Within r²SCAN, a Ga atom (bonded to 6 O; 3.62 Å from the defect) at an O vacancy holding two H (charge +2; as one H on metal and a hydroxyl; the missing O was bonded to 4 Ga; nearest metals Ga at 1.8 Å, Ga at 2.0 Å, Ga at 2.2 Å, Ga at 2.2 Å and Ga at 3.3 Å) in amorphous InGaO_x (In/Ga = 1/2) (remark: such values missed their lab check; a learned potential made the glass) is found to have a quadrupole coupling C_Q of ⁷¹Ga of -27.4 MHz and a field-gradient asymmetry η of 0.16.

Within LAK on r2SCAN geometries, a Ga atom (bonded to 4 O; 2.81 Å from the defect) at interstitial H (charge +1; as a hydroxyl; nearest metals Zn at 2.3 Å, Zn at 2.4 Å, Ga at 2.5 Å, Ga at 2.8 Å and In at 3.2 Å) in amorphous InGaZnO4 generated with a cooling rate of 270 K/ps (remark: such values missed their lab check; a learned potential made the glass; the sign means little, as η is near 1) is found to have a quadrupole coupling C_Q of ⁷¹Ga of -12.2 MHz.